Calculated properties

Within r2SCAN+D3(BJ), 1T-ZrTe2 (P-3m1) (-2% uniaxial strain along [11-20]) is found to have a mean lateral strain ε_lat of 0.405 %.
Br1 Cs1 F6 (R-3m, #166) (-1.5% axial strain in the [0001] direction) was studied in HSE06, where its mean lateral strain ε_lat equals 0.446 %.
Al1 In5 N4 P2 (P3m1, #156) (-1% axial strain in the [11-20] direction) was studied in r²SCAN, where its mean lateral strain ε_lat equals 0.335 %.
Ba1 Cu3 O4 (Cmmm, #65) (-2.25% axial strain in the [100] direction) was studied in r²SCAN (remark: doubtful: the cells may be in different spin or electronic states, so their differences needn't come from the stated change), where its mean lateral strain ε_lat equals 0.919 %.